Calculated properties

a shorted capacitor of polar (Pca21) Hf0.5Zr0.5O2 (001) between W(110) electrodes, 8 cation planes thick, ordered alloy, bcc W strained to fit the film, abrupt single-domain model, polarization counted from cubic fluorite, with 1/2 N added for each outermost cation at its top interface, at the top electrode by PBEsol on r2SCAN+rVV10 geometries (remark: the same calculation in r2SCAN+rVV10 missed its lab check; includes any change in the interface's bonding) => change in electron Schottky barrier height on polarization reversal (P away from minus toward the electrode) -0.22 eV
a shorted capacitor of polar (Pca21) Hf0.5Zr0.5O2 (001) between Ti-ended TiN(111) electrodes, 8 cation planes thick, ordered alloy, rock-salt TiN strained to fit the film, abrupt single-domain model, polarization counted from cubic fluorite, with 1/6 O removed for each outermost cation at its top interface, at the top electrode by r2SCAN+rVV10 (remark: this method missed its lab check; a band edge is near the Fermi level in r2SCAN+rVV10, so carriers may spill into the film; electrons in the film probably pin an interface's barrier; includes any change in the interface's bonding) => change in electron Schottky barrier height on polarization reversal (P away from minus toward the electrode) 0.59 eV
(001)-oriented polar orthorhombic Hf0.5Zr0.5O2 (space group Pca2_1) between short-circuited (111)-oriented molybdenum electrodes, 8 cation monolayers, no alloy disorder, single-domain state, abrupt contacts to bcc Mo strained onto the film, P defined relative to centrosymmetric cubic fluorite by TASK on r2SCAN+rVV10 geometries (remark: the same calculation in r2SCAN+rVV10 missed its lab check; the electrode is strained by up to 6.3%; an electrode reconstructed; includes any change in the interface's bonding) => change in electron Schottky barrier height on polarization reversal (P away from minus toward the electrode) -1.22 eV
shorted MIM capacitor with a wurtzite Al0.67Sc0.33N(0001) dielectric and Mo(110) electrodes, 8 cation planes thick, ordered alloy with zigzag chains of the rarer cation, bcc Mo strained to fit the film, single domain, with Ga in place of all the outermost cations at its top interface, at the bottom electrode by PBEsol with a finer k-mesh on r2SCAN+rVV10 geometries (remark: the same calculation in r2SCAN+rVV10 missed its lab check; an interface reacted; includes any change in the interface's bonding) => change in electron Schottky barrier height on polarization reversal (P away from minus toward the electrode) -0.51 eV